{"formula": "non-crystalline Ga-Zn oxide of metal composition Ga:Zn = 1:1", "case": "O atom (bonded to 1 Ga and 2 Zn; 3.06 Å from the defect) at an O vacancy holding two H (charge +2; as one H on metal and a hydroxyl; the missing O was bonded to 2 Ga and 2 Zn; nearest metals Ga at 1.8 Å, Zn at 2.6 Å, Zn at 2.9 Å, Ga at 3.0 Å and Zn at 3.1 Å)", "xc": "r2SCAN", "remark": "such values missed their lab check; a learned potential made the glass", "C_Q(¹⁷O) [MHz]": 4.24, "EFG asymmetry parameter η": 0.30}
{"formula": "BuPO3H2 adsorbed on Ru(0001), with a quarter layer of O in hcp hollows (2×2)", "case": "coverage 0.57 × 10¹⁴ cm⁻², molecular state", "xc": "r2SCAN+rVV10", "deformation energy of the substrate [eV]": 0.07, "molecular deformation energy on adsorption [eV]": 0.28, "interaction energy between the deformed adsorbate and the deformed surface [eV]": -2.62, "nonlocal vdW term of the adsorption energy [eV]": -0.67}